First-principles data

According to r2SCAN, Be$_2$PN$_3$ (Cmc2$_1$) (remark: signs depend on the cell's orientation) has an electro-optic coefficient r$_{13}$ of 0.19 pm/V, an electro-optic coefficient r$_{51}$ of 0.18 pm/V, an electro-optic coefficient r$_{42}$ of 0.13 pm/V and an electro-optic coefficient r$_{23}$ of 0.13 pm/V.
At the r²SCAN+rVV10 with HSE06 band edges level, Bi$_2$Se$_3$O$_{10}$(110) (C2/c) on Ga$_2$AsP(100) (P$\bar{4}$m2) [zincblende (110)] (remark: this method missed its lab check) shows a conduction band discontinuity ΔE$_c$ (positive if higher in Bi$_2$Se$_3$O$_{10}$) of -0.01 eV.
According to r²SCAN+rVV10, a MgAg(100) (Pm$\bar{3}$m)/GeO$_2$(10$\bar{1}$1) (P3$_1$21) junction has an interface dipole Δ of -0.85 eV.
At the r²SCAN with HSE06 band edges level, Mg-site vanadium in ordered Mg$_{0.125}$Cd$_{0.875}$O (P3m1) (under the most favorable growth conditions for the defect) (remark: further charges may be stable; Its formation energy is below zero at every Fermi level, so either the crystal takes up this defect in bulk, or a competing phase that would limit it isn't listed) shows a midgap formation energy of -3.37 eV.
At the r2SCAN level, Ca2In9Ga (P4/mmm) (remark: metallic, and in good metals electrons carry most of the heat) shows a B/G of 4.61, a longitudinal sound velocity of 2.89 km s⁻¹, a speed of sound (transverse waves) of 1.18 km s⁻¹, a Debye velocity of 1.34 km s⁻¹, a Debye characteristic temperature of 136 K and a lower limit of lattice thermal conductivity of 0.34 W m-1 K-1.
According to r²SCAN+rVV10, AuS$_3$O$_9$F$_3$ (P2$_1$/c) has an Au-site V$_{zz}$ of -13.3 ×10²¹ V/m², an Au quadrupolar asymmetry parameter η$_Q$ of 0.17, an Au NQCC (absolute value) of 176 MHz and a highest NQR transition frequency for Au of 88.3 MHz.
At the r2SCAN level, amorphous Zr-Si-B-Ni (23 at.% Si, 14 at.% B and 12 at.% Ni, balance Zr) (remark: a learned potential made the glass; the density missed its lab check) shows a mean coordination by solid-angle shells of 11.367 and a mean bond length by solid-angle shells of 2.877 Å.
At the r²SCAN+rVV10 level, K$_2$HgPt(CN)$_6$·2H$_2$O (P2$_1$/c) shows a Hg-site V$_{zz}$ of -95.8 ×10²¹ V/m² and a Hg quadrupolar asymmetry parameter η$_Q$ of 0.20.
At the r2SCAN level, the 193Ir Mössbauer spectrum of La$_{12}$RhIr$_6$ (R$\bar{3}$) shows an Ir quadrupole splitting of -3.77 mm/s, an Ir-site V$_{zz}$ of -23.4 ×10²¹ V/m² and an Ir quadrupolar asymmetry parameter η$_Q$ of 0.52.
At the r2SCAN level, hydrogen hexatitanate (C2/m) (at T = 300 K) shows a C$_v$-weighted anharmonic phonon linewidth as % of frequency of 2.9.
According to r2SCAN, the 193Ir Mössbauer spectrum of YIrZn$_{11}$ (C2/m) has an Ir quadrupole splitting of -0.37 mm/s, an Ir-site V$_{zz}$ of -2.41 ×10²¹ V/m² and an Ir quadrupolar asymmetry parameter η$_Q$ of 0.25.
According to r2SCAN, the 197Au Mössbauer spectrum of Mg$_4$Rh$_3$Au (R$\bar{3}$m) has an Au quadrupole splitting of 0.34 mm/s, an Au-site V$_{zz}$ of 3.23 ×10²¹ V/m² and an Au quadrupolar asymmetry parameter η$_Q$ of 0.00.